First-principles data

When the reaction RuCp2 → C10H9Ru* + H* (by C-H scission, on the surface's metal atoms; RuCp2 = bis(cyclopentadienyl)ruthenium) at a full inhibitor layer of acetic acid (bound by AcOH → C2H3O2* + ½ H2; 5.6 per nm²) on bare TiN(100) surface (1.78 nm² surface unit cell) is calculated with r2SCAN+rVV10 (remark: not checked against measurements; from a constrained structure, not a true saddle), the transition-state energy (relative to the separated reactants) is 4.38 eV, the activation barrier (from the adsorbed state) is 4.93 eV and the shift of the transition-state energy by the inhibitor (inhibited less uninhibited surface, each at its best site) is 3.64 eV.
We ran PBEsol (partly with r2SCAN force constants) + T-matrix and Boltzmann transport on sodium in an interstitial position in diamond cubic Si (space group Fd-3m, No. 227) (defects of charge +1 at 1 × 10²⁰ cm⁻³, no scattering by free electrons or holes) (remark: the same calculation in r2SCAN missed its lab check on dopants that give free carriers) and found that its reduction of the lattice thermal conductivity at 300 K is 28 % and its added thermal resistivity at 300 K is 3.0 m K/kW.
When gaseous CrI3 (name: chromium triiodide) is calculated with CCSD(T)//ωB97X-D3(BJ) (remark: not checked against measurements; includes a large, rough spin-orbit shift), the vertical ionization energy is 9.03 eV.
We ran r2SCAN on r2SCAN+rVV10 geometries on a free-standing (001) film of 8 cation layers cut from antipolar orthorhombic (Pbca) Hf0.5Zr0.5O2 (indexed on a 10.0 × 5.2 × 5.1 Å cell, Hf and Zr in alternate planes, bare) (remark: not checked against measurements) and found that its surface energy (mean of both faces) is 1.88 J/m², its energy relative to the bulk monoclinic (P21/c) phase is 426.2 meV per cation, its energy of the crystal that it was cut from relative to the bulk monoclinic (P21/c) phase is 41.3 meV per cation and its magnitude of the difference between its faces' vacuum levels is 0.00 eV.
When the reaction Zr-O + NH3 → Zr-NH2 + H-O of one molecule with one Zr-O bond in non-crystalline ZrO2 (at one 2.18 Å bond picked for a low product, with the attacked Zr bonded to 6 O, and the leaving O to 4 Zr at angles of 100°, 103° and 106° to the bond) is calculated with r2SCAN on r2SCAN+rVV10 geometries (remark: the same calculation in r2SCAN+rVV10 missed its lab check on reaction energies; a learned potential made the glass; other bonds change too; the search is unsure in glasses with a metal; the attacked bond doesn't fully break), the reaction energy (from the free gas and the empty glass, negative if favourable) is 0.17 eV.
When the gas-phase reaction RuCp(dmpd) → Ru(dmpd) + Cp (dmpd: 2,4-dimethylpentadienyl) is calculated with a collision-limit estimate on ωB97M(2)//PBE0-D3(BJ) (remark: not checked against measurements; far from the other functionals), the log10 of an upper bound on the high-pressure rate constant in s⁻¹ (200 °C) is -42.1, the log10 of an upper bound on the high-pressure rate constant in s⁻¹ (300 °C) is -31.0 and the log10 of an upper bound on the high-pressure rate constant in s⁻¹ (400 °C) is -23.2.
We ran LAK on r2SCAN geometries on an O atom (bonded to 2 In, 1 Ga and 1 Zn; 3.94 Å from the defect) at interstitial H (charge -1; as a hydroxyl; nearest metals In at 2.7 Å, In at 2.7 Å, In at 3.0 Å, In at 3.3 Å and In at 3.5 Å) in amorphous In-Ga-Zn oxide (In:Ga:Zn = 3:1:1) (remark: such values missed their lab check; a learned potential made the glass; it may ionize in a larger cell; metals trap two of the electrons, and in HSE06 such forms are almost never as stable as charge +1) and found that its quadrupole coupling C_Q of ¹⁷O is 2.18 MHz.
When an O atom (bonded to 2 In and 2 Zn at 1.89 to 2.30 Å) in amorphous In-Ga-Zn-O (In:Ga:Zn = 5:1:3) (no defects, quench #1) is calculated with HSE06 on r2SCAN geometries (remark: such values missed their lab check; a learned potential made the glass), the quadrupole coupling C_Q of ¹⁷O is -2.46 MHz.